Calculated properties

Compound; Symmetry; Case; observed; Theory; Remark; Surface energy per unit area [J/m2]
orthorhombic SnHfO₄ (100); Cmmm; 13.6 Å thick; -; PBEsol; -; 1.02
L10 NiCo (110); -; 3.4 Å thick; -; MACE-MPA-0 (machine-learned potential); -; 2.33
monoclinic ordered Hf₀.₅Ti₀.₅O₂ (100); P2₁; 14.6 Å thick; -; AM05; doubtful: it includes the strain energy of another functional's geometry; 1.36
rhombohedral AuPd (11-20); R-3m; 5.7 Å thick; -; PET-MAD-S 1.6 (machine-learned potential); -; 1.45
Cd2AsCl; P3m1; (11-20) surface, 4.4 Å film; -; PBE+D3; doubtful: it includes the strain energy of another functional's geometry; 0.33
hexagonal ZrN (10-10); P6₃/mmc; 8.2 Å thick; -; PBE; doubtful: it includes the strain energy of another functional's geometry; 2.20
FeB-type TiSi (001); -; 7.5 Å thick; -; PBE; -; 2.43
monoclinic AgLiF₄ (001); P2₁/c; 4.0 Å thick; -; PET-MAD-S 1.6 (machine-learned potential); -; 0.31
B1 RbCl (001); -; 16.3 Å thick; -; vdW-DF-cx; doubtful: it includes the strain energy of another functional's geometry; 0.21
orthorhombic Mn₃S₂Se (010); Immm; 9.8 Å thick; -; LDA; -; 0.47
theta-Al₂O₃ (100); -; 22.9 Å thick; Al2O3 (phase not stated): mean surface energy 0.905 J/m² (face); PBE+D3; doubtful: it includes the strain energy of another functional's geometry; 0.89
KInS2; R-3m; (11-20) surface, 3.9 Å film; -; PBE; -; 0.12
trigonal GeSiCSn (11-20); P3m1; 7.5 Å thick; -; PBE+D3(BJ); doubtful: it includes the strain energy of another functional's geometry; 1.01
osbornite (TiN); -; (110)-oriented surface, 10.3 Å thick; -; PBEsol; doubtful: it includes the strain energy of another functional's geometry; 3.02
GeSiN2O; P21; (001) surface, 9.6 Å film; -; PW91; doubtful: it includes the strain energy of another functional's geometry; 1.51
orthorhombic BiNiP (100); Pca2₁; 9.0 Å thick; -; PET-OMat-S (machine-learned potential); -; 0.26
orthorhombic Ag₂Pd (001); Immm; 4.3 Å thick; -; PBEsol; doubtful: it includes the strain energy of another functional's geometry; 1.31
tetragonal ordered Hf₀.₅Zr₀.₅C (110); P4/mmm; 9.3 Å thick; -; LDA; doubtful: it includes the strain energy of another functional's geometry; 2.06
delta-WN (11-20); P-6m2; 10.0 Å thick; -; r2SCAN; -; 1.83
fcc Pd (111); -; 13.4 Å thick; Pd (fcc, Fm-3m): mean surface energy 2.1 J/m²; PET-OMat-S (machine-learned potential); -; 1.27
Cd2SeTe; P3m1; (11-20) surface, 4.4 Å film; -; PBE; -; 0.21
tetragonal ordered Sc₀.₅In₀.₅N (110); P4/mmm; 11.4 Å thick; -; SevenNet-0 (machine-learned potential); -; 0.75
hcp Cu (0001); -; 8.3 Å thick; Cu (fcc, Fm-3m): mean surface energy 1.7 J/m²; SCAN; doubtful: it includes the strain energy of another functional's geometry; 1.56
rhombohedral Mg₂Li (10-10); R32; 6.3 Å thick; -; LDA; doubtful: it includes the strain energy of another functional's geometry; 0.83
orthorhombic ordered Zr₀.₅Hf₀.₅O₂ (010); Pmmn; 7.1 Å thick; -; MACE-MPA-0 (machine-learned potential); -; 0.88
trigonal Ga₃P₂As (11-20); P3m1; 5.9 Å thick; -; PBEsol; doubtful: it includes the strain energy of another functional's geometry; 0.84
cubic Cs₂TeI₆ (111); Fm-3m; 13.4 Å thick; -; PBE; -; 0.04
MnFe; P4/mmm; (110) surface, 6.9 Å film; -; SevenNet-0 (machine-learned potential); -; 1.72
orthorhombic NbBiTe₄ (100); Pmn2₁; 7.6 Å thick; -; PBE; doubtful: it includes the strain energy of another functional's geometry; 0.16
tetragonal Al₄La (100); I4/mmm; 6.5 Å thick; -; WC; doubtful: it includes the strain energy of another functional's geometry; 1.10
FeTeS; Pmn21; (100) surface, 7.2 Å film; -; AM05; doubtful; 1.06
tetragonal CaCO (100); I4mm; 7.2 Å thick; -; PBEsol; -; 0.54